DFT results

Task: estimate the DD-PBE0 on HSE06 geometries result for substitutional Au in c-Si (charge 0, spin 1/2, about C1 symmetry, nucleus: Si with 4 Si at 2.35 to 2.36 Å, 3.81 Å from the atom with the most spin) (remark: not the lowest state that a search found; the ground state is unsure; the isotropic part lacks core polarization).
Answer: isotropic hyperfine interaction with the ²⁹Si nucleus -19.0 MHz and anisotropic HF interaction constant b for ²⁹Si (defined by A∥ = a + 2b) -4.51 MHz

Task: estimate the r2SCAN on HSE06 geometries result for a complex of Al at the Si position and a vacant C site in 4H-SiC (4H polytype, charge -2, spin 1/2, on the hexagonal site of Si and the quasi-cubic site of C, about Cs symmetry, nucleus: Si with 4 C at 1.87 to 1.90 Å, 3.13 Å from the atom with the most spin, mean of 2 alike) (remark: rough, as it's sensitive to the k-mesh; the isotropic part lacks core polarization).
Answer: isotropic hyperfine interaction with the ²⁹Si nucleus -13.0 MHz and anisotropic HF interaction constant b for ²⁹Si (defined by A∥ = a + 2b) -2.41 MHz

Q: What does r2SCAN on HSE06 geometries give for C on Si's site next to a vacancy of Si in β-Si3N4 in P63/m (charge 0, spin 1, about C1 symmetry, nucleus: Si with 4 N at 1.70 to 1.80 Å, 1.7 Å from the atom with the most spin) (remark: the ground state is unsure; the isotropic part lacks core polarization)?
A: The isotropic hyperfine interaction with the ²⁹Si nucleus is 15.3 MHz and the anisotropic HF interaction constant b for ²⁹Si (defined by A∥ = a + 2b) is -0.72 MHz.

Task: estimate the DD-PBE0 on HSE06 geometries result for a vacant Si site in Si2N2O in Cmc2_1, #36 (charge -3, spin 1/2, about C1 symmetry, nucleus: Si with 3 N at 1.63 to 1.77 Å and 1 O at 1.65 Å, 3.01 Å from the atom with the most spin) (remark: the isotropic part lacks core polarization).
Answer: isotropic hyperfine interaction with the ²⁹Si nucleus 8.72 MHz and anisotropic HF interaction constant b for ²⁹Si (defined by A∥ = a + 2b) 0.42 MHz

Task: estimate the DD-PBE0 on HSE06 geometries result for a complex of C at the O position and P at the Si position in low quartz (SiO2) (charge +1, spin 1, about C1 symmetry, nucleus: Si with 3 O at 1.60 to 1.61 Å and 1 C at 1.82 Å, 1.82 Å from the atom with the most spin) (remark: the isotropic part lacks core polarization).
Answer: isotropic hyperfine interaction with the ²⁹Si nucleus 33.4 MHz and anisotropic HF interaction constant b for ²⁹Si (defined by A∥ = a + 2b) 1.47 MHz

Task: estimate the DD-PBE0 on HSE06 geometries result for a complex of a vacant Ge site and a vacant Si site in zinc-blende SiGe (an ordered alloy, charge -2, spin 1, about Cs symmetry, nucleus: Si with 3 Ge at 2.41 to 2.51 Å, 4.33 Å from the atom with the most spin, mean of 2 alike) (remark: the isotropic part lacks core polarization).
Answer: isotropic hyperfine interaction with the ²⁹Si nucleus -25.4 MHz and anisotropic HF interaction constant b for ²⁹Si (defined by A∥ = a + 2b) -1.96 MHz

Q: What does HSE06 hybrid DFT give for a complex of a vacant Hf site and a vacant O site in hafnon (HfSiO4) (charge -3, spin 1/2, about Cs symmetry, nucleus: Si with 3 O at 1.63 Å, with the most spin) (remark: the isotropic part lacks core polarization)?
A: The isotropic hyperfine interaction with the ²⁹Si nucleus is -845 MHz and the anisotropic HF interaction constant b for ²⁹Si (defined by A∥ = a + 2b) is -53.1 MHz.